First-principles data

Formula, Space group, Theory, Formation enthalpy [eV/atom]
Li2VCl4, Cmmm, r2SCAN meta-GGA, -1.92
trigonal KIr₂O₆, "P3̄1m, no. 162", r2SCAN meta-GGA, -0.99
hexagonal UTa₂B₆, "P6/mmm, no. 191", r2SCAN meta-GGA, -0.76
EuCrO2, P4/mmm, HSE06 hybrid DFT, -2.41